At the PBEsol level, ordered Si<sub>0.125</sub>Ge<sub>0.875</sub> in P-43m, No. 215 (-0.8% biaxial strain parallel to (111)) (remark: without LO-TO splitting) shows a maximum zone-center phonon frequency (no LO-TO splitting) of 388 cm⁻¹.

According to PBE, CdMg<sub>2</sub>O<sub>4</sub>Zn in P4/mmm, No. 123 (biaxially strained by +2% in the (110) plane, cell otherwise fixed) has an energy difference ΔE with respect to the unstrained lattice of 9.850 meV/atom and an average in-plane stress (tensile positive) of 6.507 GPa.

At the PBEsol level, Si2N2O in Cmc21 (-4.5% biaxial strain in the (001) plane, other dimensions held) (remark: without LO-TO splitting) shows a maximum zone-center phonon frequency (no LO-TO splitting) of 1072 cm⁻¹.

At the r2SCAN level, HfO<sub>4</sub>Sn in Cm, No. 8 shows a calculated min. direct gap of 3.581 eV.